First-principles data

formula; symmetry; method; highest infrared-active longitudinal optical mode frequency [1/cm]
AlAsO3; R-3; r2SCAN and r2SCAN+rVV10; 854
Co3Sb4O6F6; R3; r2SCAN+U and HSE06; 769
double perovskite NaLa2TaO6; -; r2SCAN; 656
MoTe2; P-6m2; r2SCAN and r2SCAN+rVV10; 294
TiAs2O7; P21/c; r2SCAN; 1004
GaSiAsSe; P3m1; r2SCAN and r2SCAN+rVV10; 450
YCrIrO6; P-31c; r2SCAN+U and HSE06; 715
BaSnTeO6; P312; r2SCAN; 694
MgFeGe2O6; C2/c; r2SCAN+U and HSE06; 886
Ca2CuO3; Immm; PBEsol+U; 706
Ba2Cu3O5; Cmmm; r2SCAN and HSE06; 667
PrP3O9; C2221; r2SCAN; 1363
La2MnO2Se2; Cmc21; r2SCAN and HSE06; 552
MnIn2F6; P-1; r2SCAN+U and HSE06; 547
NdBr3; Cmcm; r2SCAN and r2SCAN+rVV10; 197
MgInF5; C2/c; r2SCAN; 680
LiSmO2; P21/c; r2SCAN; 694
Eu3(BO3)2; C2/c; r2SCAN and HSE06; 1334
orthorhombic Ru2Ge3; -; r2SCAN; 347
CuPtF6; P-1; r2SCAN and HSE06; 650
CsCuC2; P42/mmc; r2SCAN; 663
Ag2In2SiSe6; Cc; r2SCAN and r2SCAN+rVV10; 463
Dy2ZnS4; Pnma; r2SCAN; 366
PdN2F2; C2/m; r2SCAN and r2SCAN+rVV10; 547
LiTaF6; R-3; r2SCAN; 674
Ruddlesden-Popper Ba4Zr3S10; I4/mmm; r2SCAN and r2SCAN+rVV10; 432
Ca(SCN)2·2H2O; Pnma; r2SCAN and r2SCAN+rVV10; 3524
SrGaPO; P63mc; r2SCAN; 656
MnInTeO6; Pc; r2SCAN+U and HSE06; 781
NaVTeO5; P21/c; r2SCAN; 984
TlTmTe2; R-3m; r2SCAN and r2SCAN+rVV10; 161
AuOF; R-3; r2SCAN; 682